Computed values

With r2SCAN+rVV10, we obtain for the reaction O-H* + (O)2MoCl3* → (O)3MoCl2* + HCl (later ligand exchange; following O-H* + MoCl5 → O-MoCl4* + HCl and then O-H* + O-MoCl4* → (O)2MoCl3* + HCl; the grafted Mo is bonded to two O and one OH of the surface) on α-phase Al₂O₃(0001) surface after hydroxylation, with an areal density of bridging OH of 15.3 nm⁻² (surface supercell of 1.37 nm²) a Mo–O distance for the bond formed in the reaction, in the product of 1.88 Å.

Calculations on the reaction O-H* + MoOF4 → O-MoOF3* + HF on TiN(111) + 1 ML O (next-layer N sites) + 1/3 ML H (on O) (supercell area of 0.93 nm²) with r2SCAN+rVV10 yield a Mo-O distance of the bond formed in the reaction, in the product geometry of 2.12 Å.

Calculations on the reaction MoOF4 → MoOF3* + F* (opening one of the surface's Si-O bonds) on amorphous SiO₂ film surface with an areal OH density of 4.1/nm² (supercell area of 1.45 nm²) with r2SCAN+rVV10 (remark: one patch of a glass that a learned potential made; the slab has a lower form) yield a Mo-O distance of the bond formed in the reaction, in the product geometry of 1.87 Å and a F-Si distance of the bond formed in the reaction, in the product geometry of 1.57 Å.

With r2SCAN+rVV10, we obtain for the reaction MoO2Cl2 → MoO2Cl* + Cl* (dissociative adsorption) on bare m-HfO₂(1̄11) (surface supercell of 1.31 nm²) a Mo–O distance for the bond formed in the reaction, in the product of 2.32 Å and a Cl–Hf distance for the bond formed in the reaction, in the product of 2.44 Å.